Computed values

Crystal, Space group, Case, Method, Formation energy [eV]
orthorhombic AuSr2, Pnnm, "neutral strontium vacancy (V_Sr), supercell size: 24 atoms, chemical potential limit: Au-rich", DFT (r2SCAN), 1.02